Computed values

DFT-PBEsol predicts that Sr4Zn8SnGeSi6 (space group I-42m) has a formation energy of -0.33 eV/atom.

MACE-MPA-0 (machine-learned potential) gives monoclinic Sc₂Ni₂Si (space group C2/c) a formation energy of -0.71 eV/atom.